Calculated properties

Q: What does r2SCAN meta-GGA give for the (0 1 1) surface plane of monoclinic BaVO2(PO4) (P21/c)?
A: The specific surface energy is 0.59 J/m2.